{"compound": "Mo0.25W0.75Se2 on PtSTe", "method": "HSE06 with r2SCAN's spin-orbit shift", "computed band gap Eg of PtSTe [eV]": 1.230, "computed band gap Eg of Mo0.25W0.75Se2 [eV]": 1.741}
{"compound": "antimonene on SnS", "method": "HSE06 with r2SCAN's spin-orbit shift", "computed band gap Eg of SnS [eV]": 2.126, "computed band gap Eg of antimonene [eV]": 1.466}